Within optB88-vdW//r²SCAN+rVV10, the reaction Hf(NEtMe)4 → C12H31HfN4* + H* (by C-H scission, on the surface's metal atoms; Hf(NEtMe)4 = tetrakis(ethylmethylamido)hafnium) on Ru(0001)-(2×2)-O (0.25 ML, hcp sites) (supercell area of 1.01 nm²) (remark: not checked against measurements) is found to have a ΔE$_{rxn}$ (separated reactants → adsorbed products, surface annealed) of -2.64 eV.
The reaction PhPO3H2 → C6H6O3P* + H* (by O-H scission; PhPO3H2 = phenylphosphonic acid) on bare molybdenum(110) (supercell area of 1.12 nm²) was studied in r²SCAN+rVV10 (remark: not checked against measurements), where its ΔE$_{r}$ for forming the adsorbed products from the non-interacting reactants equals -6.14 eV.